Calculated properties

SnSr₃TeS₇ (P6₃, hexagonal) by r2SCANh → volume 28.8 Å³ per atom
FeV₃As₂ (P4̄m2, tetragonal) by DFT-PBEsol → formation energy -0.40 eV per atom
Lu₄B₂O₉ (P2₁/c, monoclinic) by PBE0 → calculated band gap 7.26 eV
PdRh₄Mn₄Sb (C2/m, monoclinic) by r2SCAN+rVV10 → largest atomic moment 4.00 μB, magnetisation 1.51 T, size of the spin polarisation at Fermi level 74 %, lead of parallel spins over the best other order 6.2 meV per magnetic atom